Computed values

Ti₃Mn (space group Immm), under 3 GPa pressure
functional: DFT (PBEsol)
minimum optical phonon frequency ω_min at the Γ point (imaginary modes negative): 100.6 cm⁻¹

NbCoNiAl (space group F4̄3m), +2% [111] uniaxial strain, lateral dimensions fixed
functional: SevenNet-l3i5 (machine-learned potential)
minimum optical phonon frequency ω_min at the Γ point (imaginary modes negative): 62.34 cm⁻¹

K₂NaP (space group F4̄3m)
functional: PET-OMat-S (machine-learned potential)
minimum optical phonon frequency ω_min at the Γ point (imaginary modes negative): 89.98 cm⁻¹

Tl₂SnCd₂Te₄ (space group C2/m), lattice parameters set to Tl₂SnZn₂Te₄ values
functional: DFT (r2SCAN)
minimum optical phonon frequency ω_min at the Γ point (imaginary modes negative): 30.47 cm⁻¹

NaLiCdO₂ (space group P3m1), (112̄0)-plane biaxial strain: +1.5%
functional: r2SCAN+D4
minimum optical phonon frequency ω_min at the Γ point (imaginary modes negative): 118.1 cm⁻¹
average electronic part of the relative permittivity: 3.880
zero-frequency electronic refractive index (directional average): 1.970

TiRhAu (space group C2/c)
functional: HISS
minimum optical phonon frequency ω_min at the Γ point (imaginary modes negative): 63.30 cm⁻¹

Ti₃Pt₂Al (space group P4/mmm)
functional: hybrid DFT (HSE06)
minimum optical phonon frequency ω_min at the Γ point (imaginary modes negative): 65.20 cm⁻¹

CoPtB2 (space group Amm2)
functional: DFT (PBEsol)
minimum optical phonon frequency ω_min at the Γ point (imaginary modes negative): 174.7 cm⁻¹

GaCu3 (space group Pm-3m)
functional: HSEsol
minimum optical phonon frequency ω_min at the Γ point (imaginary modes negative): 157.5 cm⁻¹

In₅GaP₅As (space group P3m1)
functional: DFT (PBEsol)
minimum optical phonon frequency ω_min at the Γ point (imaginary modes negative): 31.85 cm⁻¹

CaSrICl3 (space group R3m)
functional: DFT (PBEsol)
minimum optical phonon frequency ω_min at the Γ point (imaginary modes negative): 57.61 cm⁻¹
average electronic part of the relative permittivity: 3.321
zero-frequency electronic refractive index (directional average): 1.822
birefringence (n_e − n_o): -0.015

Ba₃Tl₂O₆ (space group I4/mmm)
functional: MACE-MPA-0 (machine-learned potential)
minimum optical phonon frequency ω_min at the Γ point (imaginary modes negative): -57.48 cm⁻¹

Te₂As₂S (space group R3̄m), under 1 GPa pressure
functional: r2SCAN+D3(BJ)
minimum optical phonon frequency ω_min at the Γ point (imaginary modes negative): 49.90 cm⁻¹

In₂Al₂N₃As (space group Cmm2), under 4.5 GPa pressure
functional: DFT (PBEsol)
minimum optical phonon frequency ω_min at the Γ point (imaginary modes negative): 85.88 cm⁻¹

CaMnRhP₂ (space group I4̄m2), +1% [100] uniaxial strain, lateral dimensions fixed
functional: DFT (PBEsol)
minimum optical phonon frequency ω_min at the Γ point (imaginary modes negative): 177.0 cm⁻¹

baddeleyite-type TiO₂ (space group P2₁/c)
functional: DFT (PBEsol)
minimum optical phonon frequency ω_min at the Γ point (imaginary modes negative): 137.4 cm⁻¹

BiTaO4 (space group I41/a)
functional: DFT (PBEsol)
minimum optical phonon frequency ω_min at the Γ point (imaginary modes negative): 50.44 cm⁻¹
average electronic part of the relative permittivity: 6.051
zero-frequency electronic refractive index (directional average): 2.460
birefringence (n_e − n_o): -0.105

MgScCu2 (space group Fm-3m), +1% biaxial strain in the (111) plane
functional: DFT (r2SCAN)
minimum optical phonon frequency ω_min at the Γ point (imaginary modes negative): 90.61 cm⁻¹

Rb₂ZnH₄ (space group I4/mmm)
functional: PET-MAD-S 1.6 (machine-learned potential)
minimum optical phonon frequency ω_min at the Γ point (imaginary modes negative): -344.2 cm⁻¹

AgTeF6 (space group Fm-3m)
functional: PET-MAD-S 1.6 (machine-learned potential)
minimum optical phonon frequency ω_min at the Γ point (imaginary modes negative): 35.47 cm⁻¹

TiWSi₄ (space group F222)
functional: PET-OMat-S (machine-learned potential)
minimum optical phonon frequency ω_min at the Γ point (imaginary modes negative): 170.4 cm⁻¹

FeNi₂Te₄ (space group C2/m)
functional: DFT (PBEsol)
minimum optical phonon frequency ω_min at the Γ point (imaginary modes negative): 57.64 cm⁻¹

ScGaN₂ (space group P2/m), (100)-plane biaxial strain: +2.4%, cell clamped out of plane
functional: hybrid DFT (HSE06)
minimum optical phonon frequency ω_min at the Γ point (imaginary modes negative): -117.6 cm⁻¹

In₃GaSe₂S₂ (space group R3m)
functional: r2SCAN+D3(BJ)-ATM
minimum optical phonon frequency ω_min at the Γ point (imaginary modes negative): 18.24 cm⁻¹